Computed values

r2SCAN with half a core hole gives a hydroxyl's O at interstitial H (charge +1) in InGaZnO4 in the amorphous phase (remark: such values missed their lab check; a learned potential made the glass; some sites aren't minima in HSE06; some sites include a lasting rearrangement of the glass) an arithmetic mean of the oxygen K-edge onsets of 61 sites (defined at 0.25 Mb, 1 eV spectral broadening, energy axis calibrated with the measured ZnO peak) of 533.69 eV, a lowest site-resolved O K-edge NEXAFS onset (61 sites, threshold of 0.25 Mb, spectra broadened by 1 eV and calibrated to the experimental peak of ZnO) of 532.25 eV, a highest site-resolved O K-edge NEXAFS onset (61 sites, threshold of 0.25 Mb, spectra broadened by 1 eV and calibrated to the experimental peak of ZnO) of 534.78 eV, a site-to-site variation in the oxygen K-edge onset (1σ, 61 sites) of 0.48 eV, an O K-edge absorption onset averaged over the 4 sites bonded to 1 Ga and 1 Zn (0.25 Mb threshold, 1 eV broadening, calibrated to the measured ZnO peak) of 533.87 eV and an O K-edge absorption onset averaged over the 7 sites bonded to 1 Ga and 2 Zn (0.25 Mb threshold, 1 eV broadening, calibrated to the measured ZnO peak) of 534.21 eV.